Calculations on Al substituting for Ga in Ba2Au6ZnGa (R-3m) (1 in 4) with DFT-r2SCAN yield an energy of substitution of -0.43 eV.

With DFT-HSE06, we obtain for Si substituting for In (SiIn) (site 2 of 3) in Al2 In3 P1 Sb4 (Cm) (1-in-9 replacement) (remark: doubtful: it includes the strain energy of another functional's geometry) an energy of substitution of 1.59 eV.

With DFT-PBEsol, we obtain for Hf substituting for Zr in beta-ZrSi (Cmcm) (1 in 12) an energy of substitution of 0.26 eV.

With SevenNet-l3i5 (machine-learned potential), we obtain for Ag substituting for Pt (AgPt) (11-fold site) in Pt7 Si2 Zn1 (I4/mmm) (1-in-21 replacement) an energy of substitution of 0.80 eV.

Calculations on Mg substituting for Zn in Ag4Zn (C2/m) (1 in 7) with DFT-PBEsol yield an energy of substitution of -0.47 eV.

With DFT-HSE06, we obtain for Ga substituting for Ge (GaGe) (5-fold site) in Ba1 Ge3 Pt1 (I4mm) (1-in-15 replacement) an energy of substitution of -0.07 eV.

With vdW-DF3-opt2, we obtain for Zn substituting for In (ZnIn) in Au3 Bi2 In1 (C2/m) (1-in-6 replacement) (remark: doubtful: it includes the strain energy of another functional's geometry) an energy of substitution of 0.38 eV.

Calculations on Cd substituting for Ca (CdCa) in Ca1 In4 Mg1 Ni2 (Amm2) (1-in-4 replacement) with DFT-HSE06 yield an energy of substitution of 1.42 eV.

Calculations on Pt substituting for Al (PtAl) in Al1 C2 Ti3 (P6_3/mmc) (1-in-8 replacement) with r2SCAN+rVV10 yield an energy of substitution of -0.22 eV.

With PET-OMat-S (machine-learned potential), we obtain for Co substituting for Cu (CoCu) in B1 Ca1 Cu1 Ni3 (P6/mmm) (1-in-6 replacement) an energy of substitution of 0.78 eV.

With r2SCAN+SOC, we obtain for Ti substituting for vanadium (Ti_{V}) (site 2 of 4) in Al1 Nb3 V8 (P3m1) (1-in-24 replacement) (remark: doubtful: it includes the strain energy of another functional's geometry) an energy of substitution of 0.37 eV.

Calculations on Bi substituting for Sc (BiSc) (next to 3 Se) in Co2 Sc7 Se2 (Imm2) (1-in-21 replacement) with DFT-PBEsol yield an energy of substitution of 0.74 eV.